DFT results

[rev-vdW-DF2//r2SCAN+rVV10] clean strained-Si (001) surface (2×1, −3.0% in-plane strain), neutral Pb atom on Si's site, in-plane supercell area 2.22 nm² (remark: r2SCAN+rVV10 missed its lab check): E_seg, 9th → 1st (outermost) layer (negative if favorable) = -2.04 eV, segregation energy from the ninth to the second atomic layer, negative if favourable = -0.74 eV, ΔE(9→3) between dimer rows, negative when favorable = -0.41 eV, energy of the atom in the third layer under a dimer row relative to the ninth layer = -0.40 eV, layer-9-to-layer-4 segregation energy, inter-row position, negative values favour segregation = -0.32 eV, energy change on moving the atom from the ninth to the fourth layer, beneath a dimer row = 0.00 eV
[rev-vdW-DF2] CHCHNH adspecies on the Al termination of NiAl(100) (remark: this method missed its lab check): formation energy (gas-phase references: CH4, NH3, H2) = 0.64 eV